According to rev-vdW-DF2 with HSE06 band edges, oxygen-site selenium in zircon-type ZrSiO4 (with the pure elements as reservoirs) (remark: not checked against measurements) has a ΔHf (EF = E_VBM + Eg/2) of 7.18 eV and a q minimizing the formation energy E_f(q) at EF = Eg/2 above the VBM of 0.00 e.
At the rev-vdW-DF2 with HSE06 band edges level, zinc-site bismuth in cubic ordered ZnSe0.25S0.75 in P-43m, no. 215 (an ordered alloy, with the pure elements as reservoirs) (remark: not converged with the cell's size; not checked against measurements) shows a ΔHf (EF = E_VBM + Eg/2) of 2.43 eV and a q minimizing the formation energy E_f(q) at EF = Eg/2 above the VBM of 1 e.
According to rev-vdW-DF2 with HSE06 band edges, bismuth-site germanium in monoclinic BiSbTe3 in P2/m, no. 10 (an ordered alloy, with the pure elements as reservoirs) (remark: an unsure finite-size correction; not checked against measurements) has a ΔHf (EF = E_VBM + Eg/2) of 0.21 eV and a q minimizing the formation energy E_f(q) at EF = Eg/2 above the VBM of -1 e.
According to r2SCAN+rVV10 with HSE06 band edges, lead-site tantalum in B1 PbSe (with the pure elements as reservoirs) (remark: not checked against measurements) has a ΔHf (EF = E_VBM + Eg/2) of 0.21 eV and a q minimizing the formation energy E_f(q) at EF = Eg/2 above the VBM of 3 e.
According to r2SCAN+rVV10 with HSE06 band edges, the palladium interstitial in orthorhombic Sb2S3 (with the pure elements as reservoirs) (remark: a lower state may be missing; not checked against measurements) has a ΔHf (EF = E_VBM + Eg/2) of 0.40 eV and a q minimizing the formation energy E_f(q) at EF = Eg/2 above the VBM of 0.00 e.
At the r2SCAN with HSE06 band edges level, barium-site nickel in rhombohedral BaTiO3 (with the pure elements as reservoirs) (remark: not checked against measurements) shows a ΔHf (EF = E_VBM + Eg/2) of 6.52 eV and a q minimizing the formation energy E_f(q) at EF = Eg/2 above the VBM of 0.00 e.
According to rev-vdW-DF2 with HSE06 band edges, interstitial Ar in alpha-Ga2O3 in R-3c (with the pure elements as reservoirs) (remark: a lower state may be missing; not checked against measurements) has a ΔHf (EF = E_VBM + Eg/2) of 9.05 eV and a q minimizing the formation energy E_f(q) at EF = Eg/2 above the VBM of 0.00 e.
At the r2SCAN with HSE06 band edges level, indium-site iridium in monoclinic ordered In0.125Al0.875N in Cm, no. 8 (an ordered alloy, with the pure elements as reservoirs) (remark: not checked against measurements) shows a ΔHf (EF = E_VBM + Eg/2) of 3.92 eV and a q minimizing the formation energy E_f(q) at EF = Eg/2 above the VBM of 1 e.